Calculated properties

## zinc interstitial close to the amorphous Al<sub>2</sub>O<sub>3</sub>/amorphous InGa<sub>3</sub>Zn<sub>2</sub>O<sub>8</sub> interface, 5.8 Å into the amorphous InGa3Zn2O8 from interface 1, bonded to 3 O at charge +2
HSE06 results
remark: one site in one model; shallow levels aren't counted
lowest-formation-energy charge state across the whole amorphous InGa<sub>3</sub>Zn<sub>2</sub>O<sub>8</sub> band gap: 2 e

## Hf_Ga defect near the interface between amorphous HfO<sub>2</sub> and the amorphous InGa<sub>3</sub>Zn<sub>2</sub>O<sub>8</sub> beneath it, distance to interface 1 = 2.8 Å, in a-InGa<sub>3</sub>Zn<sub>2</sub>O<sub>8</sub>, O coordination number 4
r2SCAN results
remark: one site in one model; shallow levels aren't counted; includes a wider rearrangement of the stack
lowest-formation-energy charge state across the whole amorphous InGa<sub>3</sub>Zn<sub>2</sub>O<sub>8</sub> band gap: 1 e